monoclinic HfO2 [P21/c], interstitial Rh, charge +2, spin 1/2, about Ci symmetry, nucleus: Hf with 7 O at 2.04 to 2.25 Å and 1 Rh at 2.57 Å, 2.57 Å from the atom with the most spin, mean of 2 alike | DD-PBE0 on HSE06 geometries | net spin within the atom's Voronoi cell -0.003 electrons
4H-SiC [P63mc], Ga on Si's site next to Ti on Si's site, 4H polytype, charge 0, spin 1/2, on the hexagonal site of Si and the quasi-cubic site of Si, about Cs symmetry, nucleus: Ti with 4 C at 1.97 to 2.01 Å, part of the defect, 3.7 Å from the atom with the most spin | r2SCAN on HSE06 geometries (remark: probably depends on the cell's size) | net spin within the atom's Voronoi cell 0.000 electrons
diamond cubic Si [Fd-3m], Au on Si's site next to Se on Si's site, charge +2, spin 1/2, about Cs symmetry, nucleus: Si with 4 Si at 2.35 to 2.36 Å, 3.74 Å from the atom with the most spin | DD-PBE0 on HSE06 geometries | net spin within the atom's Voronoi cell 0.022 electrons
hexagonal La₂O₃, nearest-neighbor V_La–Hf_La pair, charge +1, spin 1/2, about C1 symmetry, nucleus: La with 7 O at 2.27 to 2.82 Å, 2.63 Å from the atom with the most spin | r2SCAN on HSE06 geometries (remark: a lower, rearranged state exists) | net spin within the atom's Voronoi cell -0.005 electrons
zinc-blende GaAs [#216], Ir_Ga, charge 0, spin 1, about Cs symmetry, nucleus: Ga with 4 As at 2.45 to 2.46 Å, 4.01 Å from the atom with the most spin, mean of 2 alike | PBEsol on HSE06 geometries (remark: the ground state is unsure) | net spin within the atom's Voronoi cell 0.030 electrons
corundum (Al₂O₃), Cr_Al, charge +2, spin 1/2, about C1 symmetry, nucleus: Al with 6 O at 1.82 to 2.05 Å, 2.84 Å from the atom with the most spin | r2SCAN on HSE06 geometries | net spin within the atom's Voronoi cell 0.004 electrons
diamond-cubic Ge [Fd-3m], Bi on Ge's site next to S on Ge's site, at the measured lattice, charge 0, spin 1/2, about Cs symmetry, nucleus: Ge with 4 Ge at 2.45 Å, 4.0 Å from the atom with the most spin, mean of 2 alike | r2SCAN on HSE06 geometries (remark: this charge is never the stable one; sensitive to the k-mesh) | net spin within the atom's Voronoi cell 0.039 electrons
zinc-blende InP, Mn_In, charge -1, spin 5/2, about Td symmetry, nucleus: In with 4 P at 2.54 to 2.57 Å, 4.14 Å from the atom with the most spin, mean of 12 alike | HSE06 | net spin within the atom's Voronoi cell 0.011 electrons | N_s↑ − N_s↓ in the atom's PAW sphere 0.004 electrons | p contribution to the site's PAW-sphere spin magnetisation 0.006 electrons | integrated d spin density inside the atomic PAW sphere 0.002 electrons
zircon-type HfSiO₄, nearest-neighbor V_O–La_Hf pair, charge 0, spin 1/2, about Cs symmetry, nucleus: Hf with 7 O at 2.04 to 2.25 Å, 3.16 Å from the atom with the most spin | HSE06 (remark: this charge is never the stable one) | net spin within the atom's Voronoi cell 0.040 electrons | p contribution to the site's PAW-sphere spin magnetisation 0.001 electrons | integrated d spin density inside the atomic PAW sphere 0.016 electrons
diamond (C), Fe_C, charge -1, spin 1/2, about C3v symmetry, nucleus: Fe with 4 C at 1.75 Å, part of the defect and with the most spin | r2SCAN on HSE06 geometries | net spin within the atom's Voronoi cell 0.595 electrons
monoclinic ZrO2 [P21/c], F on O's site next to Y on Zr's site, charge -1, spin 1/2, on the O site with 3 Zr at a mean 2.09 Å, about C1 symmetry, nucleus: Zr with 7 O at 2.05 to 2.29 Å, 5.71 Å from the atom with the most spin | r2SCAN on HSE06 geometries | net spin within the atom's Voronoi cell 0.012 electrons
anatase TiO₂ [#141], nearest-neighbor Y_Ti–Y_Ti pair, charge -1, spin 1/2, about C1 symmetry, nucleus: Y with 6 O at 2.10 to 2.28 Å, part of the defect, 4.64 Å from the atom with the most spin | PBEsol on HSE06 geometries | net spin within the atom's Voronoi cell 0.000 electrons
beta-Si₃N₄, Tc_Si, charge +1, spin 1, about Cs symmetry, nucleus: Si with 4 N at 1.72 to 1.73 Å, 3.0 Å from the atom with the most spin, mean of 2 alike | PBEsol on HSE06 geometries | net spin within the atom's Voronoi cell 0.015 electrons
cubic Y2O3 [Ia-3], Si on Y's site next to Si on Y's site, charge +1, spin 1/2, on the Y site with 6 O at a mean 2.28 Å and the Y site with 6 O at a mean 2.28 Å, about C1 symmetry, nucleus: Si with 4 O at 1.66 to 1.69 Å, part of the defect, 3.78 Å from the atom with the most spin | HSE06 (remark: this charge is never the stable one) | net spin within the atom's Voronoi cell 0.005 electrons | N_s↑ − N_s↓ in the atom's PAW sphere 0.002 electrons | p contribution to the site's PAW-sphere spin magnetisation 0.002 electrons
wurtzite GaN, nearest-neighbor Si_Ga–Fe_Ga pair, charge +1, spin 5/2, about C1 symmetry, nucleus: Fe with 4 N at 1.95 to 2.03 Å, part of the defect and with the most spin | r2SCAN on HSE06 geometries | net spin within the atom's Voronoi cell 4.000 electrons
zinc-blende GaP, nearest-neighbor S_P–O_P pair, charge +1, spin 1/2, about Cs symmetry, nucleus: P with 4 Ga at 2.36 Å, 5.98 Å from the atom with the most spin, mean of 2 alike | HSE06 (remark: this charge is never the stable one) | net spin within the atom's Voronoi cell 0.017 electrons | N_s↑ − N_s↓ in the atom's PAW sphere 0.002 electrons | p contribution to the site's PAW-sphere spin magnetisation 0.008 electrons
HfZrO₄ [#7], nearest-neighbor Y_Hf–N_O pair, polar orthorhombic phase, Hf and Zr in alternate (001) planes, charge +3, spin 1/2, on the O site with 2 Hf and 1 Zr at a mean 2.11 Å, about C1 symmetry, nucleus: Hf with 7 O at 2.07 to 2.34 Å, 3.19 Å from the atom with the most spin | r2SCAN on HSE06 geometries | net spin within the atom's Voronoi cell 0.008 electrons
zinc-blende SiGe [F-43m], interstitial Mn, an ordered alloy, charge +1, spin 2, about C3v symmetry, nucleus: Ge with 4 Si at 2.40 Å, 4.8 Å from the atom with the most spin | DD-PBE0 on HSE06 geometries | net spin within the atom's Voronoi cell 0.001 electrons